r2SCAN (on a learned potential's structures, which DFT didn't relax again where its forces were small, with any size correction from that potential's own relaxations) run on rhombohedral Pr2ZnGeO6 [R-3, no. 148], ion: O, by: vacancy, directions: 3 finished: 3D O vacancy migration barrier = 0.67 eV
r2SCAN (on a learned potential's structures, which DFT didn't relax again where its forces were small, with any size correction from that potential's own relaxations) run on A-type Pr2O3 [P-3m1] finished: 3D O vacancy migration barrier = 0.94 eV